Simulation summary

formula  symmetry  case  functional  remark  result
N2 Ti4 Zn1  Cmcm  (130) facet  the study of adsorption in HSE06+D4 (starting from r²SCAN's structures)  -  HSE06-D4 Ead of Cl -2.82 eV
Ni1 Sb9 Zr5  P4/n  (001) facet, slab: large  the study of adsorption in HSE06+D4 (starting from r²SCAN's structures)  -  HSE06-D4 Ead of Cl -0.86 eV
δ-FeAl3Si2  Pbcn  (110) facet  the study of adsorption in HSE06+D4 (starting from r²SCAN's structures)  on one of two sides that nearly tie  HSE06-D4 Ead of Cl -1.90 eV
B1 N2 Ti4  Cmcm  (130) facet  the study of adsorption in HSE06+D4 (starting from r²SCAN's structures)  -  HSE06-D4 Ead of Cl -3.19 eV
orthorhombic Mo2C  -  (121) facet  the study of adsorption in HSE06+D4 (starting from r²SCAN's structures)  -  HSE06-D4 Ead of Cl -2.38 eV
In1 Ni2 Y2  Cmmm  (010) facet, slab: large  the study of adsorption in HSE06+D4 (starting from r²SCAN's structures)  -  HSE06-D4 Ead of Cl -2.78 eV; adsorption energy E_ads of OH calculated using HSE06 with the D4 dispersion correction -1.93 eV; chlorine adsorption energy minus OH adsorption energy from HSE06 with the D4 dispersion correction -0.85 eV
B1 Ge1 Ni4  C2/c  (010) facet  the study of adsorption in HSE06+D4 (starting from r²SCAN's structures)  -  HSE06-D4 Ead of Cl -1.33 eV
C3 N2 Nb1 Ti4  R-3m  (10-110) facet  the study of adsorption in HSE06+D4 (starting from r²SCAN's structures)  -  HSE06-D4 Ead of Cl -1.28 eV